First-principles data

Calculations on ZrTi₂Ni [Cmcm, orthorhombic] with r2SCAN meta-GGA yield a mean Bader effective charge Q_B of Zr of 0.91 e, a mean Bader effective charge Q_B of Ti of 0.67 e and a mean Bader effective charge Q_B of Ni of -2.24 e.
Calculations on C₈H₂₄Cl₂N₂O [C2/c, monoclinic] with r2SCAN+rVV10 yield a mean Bader effective charge Q_B of C of 0.09 e, a mean Bader effective charge Q_B of H of 0.18 e, a mean Bader effective charge Q_B of O of -1.25 e, a mean Bader effective charge Q_B of N of -1.15 e and a mean Bader effective charge Q_B of Cl of -0.77 e.